Si–N bond cleavage in the silicon nitride cluster model Si(NH2)2(OH)-NH2 by two HF molecules in aqueous solution (3 further explicit waters, etchant at 1 mol/L, its parts already together, a second alternative to the lowest path found, associative path) was studied in ωB97M-V/SMD//B3LYP-D4 (remark: this method missed its lab check; ωB97M-V's Si-N barriers are far below those from measured etch rates), where its Gibbs energy barrier at 25 °C (largest rise from the reactants or any minimum reached first) equals 47.6 kJ/mol.

aqueous Si-N scission with OH⁻ as the etching species (SiF3-NHSi(CH3)3 cluster for SiCN) (3 further explicit waters, etchant at 1 mol/L, associative path) was studied in ωB97M-V/C-PCM//B3LYP-D4 (remark: this method missed its lab check; another path, with a much lower barrier, may be taken instead; ωB97M-V's Si-N barriers are far below those from measured etch rates), where its Gibbs energy barrier at 25 °C (largest rise from the reactants or any minimum reached first) equals 53.1 kJ/mol and its log10 of the Eyring rate per bond in s⁻¹ (25 °C, 1 mol/L of etchant) equals 3.5.

Within LC-ωPBE-D3(BJ)/SMD//B3LYP-D4, the aqueous cleavage of the Ti-O bond of Ti(OH)3-OSi(OH)3 (a cluster model of a silicate of Ti) by HF2⁻ (3 further explicit waters, etchant at 1 mol/L, a path on which the metal first binds the new group) (remark: this method missed its lab check; the metal has fewer neighbors than in many solids, so may react far more easily than its film; the metal may hold too few waters; ωB97M-V's barriers on metals are below measured ones; forms with a further bridge, which can be much lower, were left out) is found to have a Gibbs energy barrier at 25 °C (largest rise from the reactants or any minimum reached first) of 22.1 kJ/mol and a log10 of the Eyring rate per bond in s⁻¹ (25 °C, 1 mol/L of etchant) of 8.9.

cleavage of Si-O in Si(CH2CH2CF3)(OH)2-OSiH3 by H3PO4 in water, Si(CH2CH2CF3)(OH)2-OSiH3 being a cluster model of either a low-k film or a silane monolayer (3 further explicit waters, etchant at 1 mol/L, a second alternative to the lowest path found, associative path) was studied in ωB97M-V/SMD//B3LYP-D4 (remark: this method missed its lab check), where its Gibbs energy barrier at 25 °C (largest rise from the reactants or any minimum reached first) equals 88.2 kJ/mol.

Within r2SCAN-D4/SMD//B3LYP-D4, wet-chemical scission of the hafnium silicate model compound Hf(OSiH3)2(OH)–OSiH3 at its Hf–O bond by aqueous H2O2 along a pathway that conserves the O–O bond (3 further explicit waters, etchant at 1 mol/L, an alternative to the lowest path found, a path on which the metal first binds the new group) (remark: this method missed its lab check; the metal has fewer neighbors than in many solids, so may react far more easily than its film; the metal may hold too few waters; ωB97M-V's barriers on metals are below measured ones; forms with a further bridge, which can be much lower, were left out) is found to have a Gibbs energy barrier at 25 °C (largest rise from the reactants or any minimum reached first) of 58.2 kJ/mol.

the aqueous cleavage of the Si-Si bond of SiH2(SiH3)-SiH3 (a cluster model of silicon) by OH⁻ (no further explicit waters, etchant at 1 mol/L, associative path) was studied in ωB97M-V/SMD//B3LYP-D4 (remark: this method missed its lab check; with so few waters the barrier may be far off), where its Gibbs energy barrier at 25 °C (largest rise from the reactants or any minimum reached first) equals 28.3 kJ/mol, its log10 of the Eyring rate per bond in s⁻¹ (25 °C, 1 mol/L of etchant) equals 7.8 and its log10 of the second-order Eyring rate constant per bond in L mol⁻¹ s⁻¹ (25 °C, dilute limit) equals 7.8.

Within LC-ωPBE-D3(BJ)/SMD//B3LYP-D4, the aqueous cleavage of the Si-N bond of Si(OH)3-NHSiH3 (a cluster model of silicon nitride) by water (1 further explicit water, in pure water, associative path) (remark: this method missed its lab check; ωB97M-V's Si-N barriers are far below those from measured etch rates) is found to have a Gibbs energy barrier at 25 °C (largest rise from the reactants or any minimum reached first) of 95.8 kJ/mol and a log10 of the Eyring rate per bond in s⁻¹ (25 °C, in pure water) of -4.0.

the aqueous oxidation of the Si-Ge bond of SiH(OH)2-GeH3 (a cluster model of SiGe) by H2O2 with NH3 (3 further explicit waters, etchant at 1 mol/L, its parts already together, multistep oxidation) was studied in ωB97M-V/SMD//B3LYP-D4 (remark: this method missed its lab check; ωB97M-V's barriers for Ge and SiGe are far above those from measured etch rates), where its Gibbs energy barrier at 25 °C (largest rise from the reactants or any minimum reached first) equals 51.9 kJ/mol and its log10 of the Eyring rate per bond in s⁻¹ (25 °C, 1 mol/L of preassociated etchant) equals 3.7.

Within r2SCAN-D4/SMD//B3LYP-D4, the aqueous oxidation of the Ge-Ge bond of GeH3-GeH3 (a cluster model of germanium) by H2O2 with NH3 (3 further explicit waters, etchant at 1 mol/L, its parts already together, one-step oxidation) (remark: this method missed its lab check; ωB97M-V's barriers for Ge and SiGe are far above those from measured etch rates) is found to have a Gibbs energy barrier at 25 °C (largest rise from the reactants or any minimum reached first) of 103.9 kJ/mol and a log10 of the Eyring rate per bond in s⁻¹ (25 °C, 1 mol/L of preassociated etchant) of -5.4.

the wet chemical oxidation of the Ge-Te bond in GeTe (cluster model GeH2(OH)-TeGeH3) by aqueous H2O2 (3 further explicit waters, etchant at 1 mol/L, a second alternative to the lowest path found, multistep oxidation) was studied in r2SCAN-D4/SMD//B3LYP-D4 (remark: this method missed its lab check), where its Gibbs energy barrier at 25 °C (largest rise from the reactants or any minimum reached first) equals 72.1 kJ/mol.

Within ωB97M-V/C-PCM//B3LYP-D4, the aqueous cleavage of the Si-H bond of Si(OH)3-H by OH⁻ with N(CH3)4⁺ (3 further explicit waters, etchant at 1 mol/L, its parts already together, an alternative to the lowest path found, associative path) (remark: this method missed its lab check) is found to have a Gibbs energy barrier at 25 °C (largest rise from the reactants or any minimum reached first) of 54.3 kJ/mol.

Within PBE0-D3(BJ)/SMD//B3LYP-D4, the reaction of HF(aq) with the low-k SiOCH model cluster Si(OH)3-CH3 that cleaves the Si–C bond (6 further explicit waters, etchant at 1 mol/L, associative path) (remark: this method missed its lab check) is found to have a Gibbs energy barrier at 25 °C (largest rise from the reactants or any minimum reached first) of 168.1 kJ/mol and a log10 of the Eyring rate per bond in s⁻¹ (25 °C, 1 mol/L of etchant) of -16.7.

Within PBE0-D3(BJ)/SMD//B3LYP-D4, aqueous Si-O scission with OH⁻ as the etching species (Si(OSiH3)F2-OSiH3 cluster for SiO2) (6 further explicit waters, etchant at 1 mol/L, an alternative to the lowest path found, associative path) (remark: this method missed its lab check) is found to have a Gibbs energy barrier at 25 °C (largest rise from the reactants or any minimum reached first) of 63.1 kJ/mol.

aqueous Si-N scission with H2F3⁻ as the etching species (Si(CH3)3-NHSiH3 cluster for SiCN) (3 further explicit waters, etchant at 1 mol/L, direct path with no adduct) was studied in PBE0-D3(BJ)/SMD//B3LYP-D4 (remark: this method missed its lab check; ωB97M-V's Si-N barriers are far below those from measured etch rates), where its Gibbs energy barrier at 25 °C (largest rise from the reactants or any minimum reached first) equals 61.1 kJ/mol and its log10 of the Eyring rate per bond in s⁻¹ (25 °C, 1 mol/L of etchant) equals 2.1.

Within LC-ωPBE-D3(BJ)/SMD//B3LYP-D4, neutral Si–Ge bond hydrolysis in SiH2(GeH3)–GeH3 (SiGe cluster model) in water (1 further explicit water, in pure water, an alternative to the lowest path found, direct path with no adduct) (remark: this method missed its lab check; ωB97M-V's barriers for Ge and SiGe are far above those from measured etch rates) is found to have a Gibbs energy barrier at 25 °C (largest rise from the reactants or any minimum reached first) of 164.9 kJ/mol.

Si-O scission of Si(C6H5)(OH)2-OSiH3 by H2O aided by H3PO4 in water, modelling a low-k film or a silane-derived monolayer (3 further explicit waters, etchant at 1 mol/L, associative path) was studied in ωB97M-V/C-PCM//B3LYP-D4 (remark: this method missed its lab check), where its Gibbs energy barrier at 25 °C (largest rise from the reactants or any minimum reached first) equals 91.8 kJ/mol and its log10 of the Eyring rate per bond in s⁻¹ (25 °C, 1 mol/L of etchant) equals -3.3.

the aqueous oxidation of the Ge-Si bond of GeH(SiH3)F-SiH3 (a cluster model of SiGe) by HO2⁻ (3 further explicit waters, etchant at 1 mol/L, multistep oxidation) was studied in PBE0-D3(BJ)/SMD//B3LYP-D4 (remark: this method missed its lab check; ωB97M-V's barriers for Ge and SiGe are far above those from measured etch rates), where its Gibbs energy barrier at 25 °C (largest rise from the reactants or any minimum reached first, even off the path) equals 30.9 kJ/mol and its log10 of the Eyring rate per bond in s⁻¹ (25 °C, 1 mol/L of etchant) equals 7.4.

the aqueous cleavage of the Hf-O bond of Hf(OH)3-OHf(OH)3 (a cluster model of HfO2) by H2SO4 (3 further explicit waters, etchant at 1 mol/L, its parts already together, an alternative to the lowest path found, a path on which the metal first binds the new group) was studied in LC-ωPBE-D3(BJ)/SMD//B3LYP-D4 (remark: this method missed its lab check; the metal has fewer neighbors than in many solids, so may react far more easily than its film; the metal may hold too few waters; ωB97M-V's barriers on metals are below measured ones; forms with a further bridge, which can be much lower, were left out), where its Gibbs energy barrier at 25 °C (largest rise from the reactants or any minimum reached first) equals 60.3 kJ/mol.

Within ωB97M-V/C-PCM//B3LYP-D4, the reaction of HF with Ge(OGeH3)2(OH)–OGeH3 (model compound for GeO2) that cleaves the Ge–O linkage in aqueous solution (3 further explicit waters, etchant at 1 mol/L, associative path) (remark: this method missed its lab check) is found to have a Gibbs energy barrier at 25 °C (largest rise from the reactants or any minimum reached first) of 39.8 kJ/mol and a log10 of the Eyring rate per bond in s⁻¹ (25 °C, 1 mol/L of etchant) of 5.8.

the aqueous cleavage of the Ge-H bond of GeH3-H by HF2⁻ with NH4⁺ (3 further explicit waters, etchant at 1 mol/L, its parts already together, direct path with no adduct) was studied in LC-ωPBE-D3(BJ)/SMD//B3LYP-D4 (remark: this method missed its lab check; ωB97M-V's barriers for Ge and SiGe are far above those from measured etch rates), where its Gibbs energy barrier at 25 °C (largest rise from the reactants or any minimum reached first) equals 130.9 kJ/mol and its log10 of the Eyring rate per bond in s⁻¹ (25 °C, 1 mol/L of preassociated etchant) equals -10.1.

the wet chemical oxidation of the Ge-Si bond in SiGe (cluster model GeH(SiH3)(OH)-SiH3) by aqueous H2SO5 (3 further explicit waters, etchant at 1 mol/L, its parts already together, one-step oxidation) was studied in PBE0-D3(BJ)/SMD//B3LYP-D4 (remark: this method missed its lab check; ωB97M-V's barriers for Ge and SiGe are far above those from measured etch rates), where its Gibbs energy barrier at 25 °C (largest rise from the reactants or any minimum reached first) equals 73.2 kJ/mol and its log10 of the Eyring rate per bond in s⁻¹ (25 °C, 1 mol/L of preassociated etchant) equals 0.0.

Within PBE0-D3(BJ)/SMD//B3LYP-D4, scission of the In-O linkage in In(OH)2(H2O)-OSn(OH)3, a cluster model for an oxide containing In, Ga, Zn or Sn such as IGZO or ITO, by the HF2⁻ anion in water (3 further explicit waters, etchant at 1 mol/L, a path on which the metal first binds the new group) (remark: this method missed its lab check; the metal has fewer neighbors than in many solids, so may react far more easily than its film; the metal may hold too few waters; ωB97M-V's barriers on metals are below measured ones; forms with a further bridge, which can be much lower, were left out) is found to have a Gibbs energy barrier at 25 °C (largest rise from the reactants or any minimum reached first) of 48.2 kJ/mol and a log10 of the Eyring rate per bond in s⁻¹ (25 °C, 1 mol/L of etchant) of 4.3.

the aqueous cleavage of the Ge-O bond of Ge(GeH3)2(OH)-OGeH3 (a cluster model of germanium's native oxide) by HF with H3O⁺ (3 further explicit waters, etchant at 1 mol/L, its parts already together, direct path with no adduct) was studied in r2SCAN-D4/SMD//B3LYP-D4 (remark: this method missed its lab check; a lower path may exist), where its Gibbs energy barrier at 25 °C (largest rise from the reactants or any minimum reached first, even off the path) equals 23.2 kJ/mol and its log10 of the Eyring rate per bond in s⁻¹ (25 °C, 1 mol/L of preassociated etchant) equals 8.7.

Within ωB97M-V/C-PCM//B3LYP-D4, neutral Si–O bond hydrolysis in Si(OSiH3)F2–OSiH3 (SiO2 cluster model) in water (4 further explicit waters, in pure water, associative path) (remark: this method missed its lab check) is found to have a Gibbs energy barrier at 25 °C (largest rise from the reactants or any minimum reached first) of 55.1 kJ/mol and a log10 of the Eyring rate per bond in s⁻¹ (25 °C, in pure water) of 3.1.

Within PBE0-D3(BJ)/SMD//B3LYP-D4, the aqueous cleavage of the Si-Si bond of Si(OH)3-SiF3 (a cluster model of silicon) by HF (3 further explicit waters, etchant at 1 mol/L, associative path) (remark: this method missed its lab check) is found to have a Gibbs energy barrier at 25 °C (largest rise from the reactants or any minimum reached first) of 43.6 kJ/mol and a log10 of the Eyring rate per bond in s⁻¹ (25 °C, 1 mol/L of etchant) of 5.2.

Si-N bond breaking in silicon nitride (modeled by the cluster Si(NH2)2(OH)-N(SiH3)2) by an aqueous etchant of HF plus HCl (3 further explicit waters, etchant at 1 mol/L, its parts already together, an alternative to the lowest path found, associative path) was studied in ωB97M-V/SMD//B3LYP-D4 (remark: this method missed its lab check; ωB97M-V's Si-N barriers are far below those from measured etch rates), where its Gibbs energy barrier at 25 °C (largest rise from the reactants or any minimum reached first) equals 59.1 kJ/mol.

Within LC-ωPBE-D3(BJ)/SMD//B3LYP-D4, the oxidation of the Ge–Si bond in GeH3-SiH3 (a cluster model of SiGe) by aqueous H2O2 in the presence of HF (3 further explicit waters, etchant at 1 mol/L, its parts already together, an alternative to the lowest path found, one-step oxidation) (remark: this method missed its lab check; ωB97M-V's barriers for Ge and SiGe are far above those from measured etch rates) is found to have a Gibbs energy barrier at 25 °C (largest rise from the reactants or any minimum reached first) of 149.1 kJ/mol.

the aqueous cleavage of the Ge-O bond of GeH(SiH3)2-OH (a cluster model of SiGe) by OH⁻ (3 further explicit waters, etchant at 1 mol/L, associative path) was studied in r2SCAN-D4/SMD//B3LYP-D4 (remark: this method missed its lab check), where its Gibbs energy barrier at 25 °C (largest rise from the reactants or any minimum reached first) equals 32.4 kJ/mol and its log10 of the Eyring rate per bond in s⁻¹ (25 °C, 1 mol/L of etchant) equals 7.1.

Within r2SCAN-D4/SMD//B3LYP-D4, the aqueous oxidation of the Si-P bond of SiH2(OH)-PH2 (a cluster model of phosphorus-doped silicon) by H2O2 with HF (3 further explicit waters, etchant at 1 mol/L, its parts already together, a second alternative to the lowest path found, multistep oxidation) (remark: this method missed its lab check) is found to have a Gibbs energy barrier at 25 °C (largest rise from the reactants or any minimum reached first) of 54.2 kJ/mol.

the aqueous oxidation of the Si-Si bond of SiH2-SiH2 in the ring SiH2(SiH2)5 (a cluster model of amorphous silicon) by peracetic acid (3 further explicit waters, etchant at 1 mol/L, one-step oxidation) was studied in ωB97M-V/C-PCM//B3LYP-D4 (remark: this method missed its lab check), where its Gibbs energy barrier at 25 °C (largest rise from the reactants or any minimum reached first) equals 128.0 kJ/mol and its log10 of the Eyring rate per bond in s⁻¹ (25 °C, 1 mol/L of etchant) equals -9.6.

Within r2SCAN-D4/SMD//B3LYP-D4, the reaction of HCl with In(OH)F(H2O)–NHIn(OH)2(H2O) (model compound for InN) that cleaves the In–N linkage in aqueous solution (3 further explicit waters, etchant at 1 mol/L, its parts already together, a path on which the metal first binds the new group) (remark: this method missed its lab check; the metal has fewer neighbors than in many solids, so may react far more easily than its film; the metal may hold too few waters; ωB97M-V's barriers on metals are below measured ones; forms with a further bridge, which can be much lower, were left out) is found to have a Gibbs energy barrier at 25 °C (largest rise from the reactants or any minimum reached first) of 59.0 kJ/mol and a log10 of the Eyring rate per bond in s⁻¹ (25 °C, 1 mol/L of preassociated etchant) of 2.5.

the aqueous cleavage of the Sn-O bond of Sn(OH)3-OGa(OH)2(H2O) (a cluster model of an oxide of In, Ga, Zn or Sn, such as IGZO or ITO) by HF with H3O⁺ (3 further explicit waters, etchant at 1 mol/L, its parts already together, a path on which the metal first binds the new group) was studied in r2SCAN-D4/SMD//B3LYP-D4 (remark: this method missed its lab check; the metal has fewer neighbors than in many solids, so may react far more easily than its film; the metal may hold too few waters; ωB97M-V's barriers on metals are below measured ones; forms with a further bridge, which can be much lower, were left out), where its Gibbs energy barrier at 25 °C (largest rise from the reactants or any minimum reached first) equals 58.6 kJ/mol and its log10 of the Eyring rate per bond in s⁻¹ (25 °C, 1 mol/L of preassociated etchant) equals 2.5.